DFT results

At the r2SCAN ΔSCF on r2SCAN+rVV10 geometries level, an N atom (bonded to 2 C and Al) of intact adsorbed Al(NMe2)3 on am-HfO$_{2}$ with a surface OH concentration of 6.7 per nm² (0.84 nm⁻² coverage) (remark: its lab check passed, but had no case like this; one small patch, and a learned potential made the glass; at best metastable, as a reacted form is lower) shows a core-level N 1s binding energy (from the vacuum level of the adsorbate-free surface, calibrated to one measured line) of 402.42 eV.